According to transition-state theory on optB88-vdW//r2SCAN+rVV10, the reaction OH* + toluidine → C7H8N* + H2O (toluidine = p-toluidine) on a-SiO2 with a surface OH coverage of 4.1 per nm² (cell footprint 1.45 nm², gas pressure set to 10 Pa) (remark: not checked against measurements; one patch of a glass that a learned potential made; the slab has a lower form) has an Arrhenius activation energy of the gaseous product's desorption step, 250 °C of 0.43 eV and a common logarithm of k_des in s⁻¹ for the volatile product at 250 °C of 11.5.

At the transition-state theory on r2SCAN+rVV10 level, the reaction N-H* + SiH2I2 → N-SiH2I* + HI on a-Si3N4 surface bearing 4.3 NH2 groups and 4.3 NH groups per nm² (cell footprint 1.16 nm², gas pressure set to 10 Pa) (remark: not checked against measurements; its edge-sharing tetrahedra may be unusually reactive; one patch of a glass that a learned potential made; the adsorbed by-product has given its proton to another atom; the slab has a lower form) shows an Arrhenius activation energy of the gaseous product's desorption step, 250 °C of 1.06 eV, a lg(A/s⁻¹), desorption of the gaseous product, T = 250 °C of 16.1 and a common logarithm of k_des in s⁻¹ for the volatile product at 250 °C of 5.9.

According to transition-state theory on rev-vdW-DF2//r2SCAN+rVV10, the reaction C4H9S* + H2O → BuSH + OH* at a full inhibitor layer of butanethiol (bound by BuSH → C4H9S* + ½ H2; 5.9 per nm²) on clean molybdenum (110) surface (cell footprint 1.54 nm², gas pressure set to 10 Pa) (remark: r2SCAN+rVV10 missed its lab check on layers' densities and losses) has an Arrhenius activation energy of the gaseous product's desorption step, 250 °C of 1.09 eV and a common logarithm of k_des in s⁻¹ for the volatile product at 250 °C of 8.9.

At the transition-state theory on HSE06-D3(BJ)//r2SCAN+rVV10 level, the reaction O-H* + MoO2Cl2 → O-MoO2Cl* + HCl at a full inhibitor layer of 3-hexyne (bound by hexyne + H* → C6H11*; 2.7 per nm²) on a-TiO2 with a surface OH coverage of 4.1 per nm² (cell footprint 1.46 nm², gas pressure set to 10 Pa) (remark: not checked against measurements; one patch of a glass that a learned potential made; the separated products may be too high; with estimated vibrations) shows an Arrhenius activation energy of the gaseous product's desorption step, 400 °C of 0.39 eV and a common logarithm of k_des in s⁻¹ for the volatile product at 400 °C of 12.1.

At the transition-state theory on optB88-vdW//r2SCAN+rVV10 level, the reaction C4H10O3P* + H2 → BuPO3H2 + H* at a full inhibitor layer of butylphosphonic acid (bound by BuPO3H2 + OH* → PC4H10O3* + H2O; 5.4 per nm²) on a-Al2O3 with a surface OH coverage of 7.2 per nm² (cell footprint 1.11 nm², gas pressure set to 10 Pa) (remark: r2SCAN+rVV10 missed its lab check on layers' densities and losses; one patch of a glass that a learned potential made; other bonds change too; the reference surface relaxed to a lower form; the slab has a lower form) shows an Arrhenius activation energy of the gaseous product's desorption step, 250 °C of 1.16 eV and a common logarithm of k_des in s⁻¹ for the volatile product at 250 °C of 11.1.

At the transition-state theory on HSE06-D3(BJ)//r2SCAN+rVV10 level, the reaction O-H* + MoCl5 → O-MoCl4* + HCl on native copper oxide modeled as Cu2O(100) with 5.6 bridging OH nm⁻² (cell footprint 1.43 nm², gas pressure set to 10 Pa) (remark: not checked against measurements; its electronic state is in doubt) shows an Arrhenius activation energy of the gaseous product's desorption step, 250 °C of 0.37 eV and a common logarithm of k_des in s⁻¹ for the volatile product at 250 °C of 12.1.

At the transition-state theory on ωB97M-V//r2SCAN+rVV10 level, the reaction O-H* + Hf(NMe2)4 → O-Hf(NMe2)3* + HNMe2 (Hf(NMe2)4 = tetrakis(dimethylamido)hafnium) on a-Ta2O5 with a surface OH coverage of 4.7 per nm² (cell footprint 1.27 nm², gas pressure set to 10 Pa) (remark: not checked against measurements; an upper limit; one patch of a glass that a learned potential made; the slab has a lower form; with estimated vibrations) shows an Arrhenius activation energy of the gaseous product's desorption step, 250 °C of 0.60 eV and a common logarithm of k_des in s⁻¹ for the volatile product at 250 °C of 12.5.

According to transition-state theory on r2SCAN+rVV10, the reaction O-H* + MoCl5 → O-MoCl4* + HCl on amorphous HfO2 with 6.7 OH per nm² (1.19 nm² cell, gas at 10 Pa) (remark: not checked against measurements; one patch of a glass that a learned potential made; other bonds change too; with estimated vibrations) has an Arrhenius activation energy of the gaseous product's desorption step, 250 °C of 0.53 eV, a lg(A/s⁻¹), desorption of the gaseous product, T = 250 °C of 16.8 and a common logarithm of k_des in s⁻¹ for the volatile product at 250 °C of 11.7.

At the transition-state theory on r2SCAN+rVV10 level, the reaction Mo(cht)(CO)3 → Mo(cht)(CO)2* + CO (Mo(cht)(CO)3 = tricarbonyl(cycloheptatriene)molybdenum) on TiN(111) + 1 ML O (next-layer N sites) + 1/3 ML H (on O) (cell footprint 0.93 nm², gas pressure set to 10 Pa) (remark: not checked against measurements) shows an Arrhenius activation energy of the gaseous product's desorption step, 250 °C of 0.23 eV, a lg(A/s⁻¹), desorption of the gaseous product, T = 250 °C of 14.5 and a common logarithm of k_des in s⁻¹ for the volatile product at 250 °C of 12.4.

According to transition-state theory on optB88-vdW//r2SCAN+rVV10, the reaction O-H* + MoF6 → O-MoF5* + HF on amorphous Si2N2O functionalized with NH2 at 1.7/nm², OH at 3.4/nm² and NH at 3.4/nm² (cell footprint 1.18 nm², gas pressure set to 10 Pa) (remark: not checked against measurements; its edge-sharing tetrahedra may be unusually reactive; one patch of a glass that a learned potential made; the slab has a lower form) has an Arrhenius activation energy of the gaseous product's desorption step, 250 °C of 0.51 eV and a common logarithm of k_des in s⁻¹ for the volatile product at 250 °C of 11.0.

At the transition-state theory on rev-vdW-DF2//r2SCAN+rVV10 level, the reaction C5H7O2* + NH3 → Hacac + NH2* at a full inhibitor layer of acetylacetone (enol) (bound by Hacac → C5H7O2* + ½ H2; 2.5 per nm²) on clean ruthenium (0001) surface (cell footprint 1.57 nm², gas pressure set to 10 Pa) (remark: r2SCAN+rVV10 missed its lab check on layers' densities and losses) shows an Arrhenius activation energy of the gaseous product's desorption step, 250 °C of 0.79 eV and a common logarithm of k_des in s⁻¹ for the volatile product at 250 °C of 12.3.

According to transition-state theory on optB88-vdW//r2SCAN+rVV10, the reaction OH* + AcOH → OAc* + H2O (AcOH = acetic acid) on amorphous RuO2 film on Ru(0001) bearing 3.8 OH/nm² (model of the native oxide on Ru) (cell footprint 1.57 nm², gas pressure set to 10 Pa) (remark: not checked against measurements; an upper limit; its electronic state is in doubt; one patch of a glass that a learned potential made; the path is probably at a poor site) has an Arrhenius activation energy of the gaseous product's desorption step, 250 °C of 0.77 eV and a common logarithm of k_des in s⁻¹ for the volatile product at 250 °C of 9.0.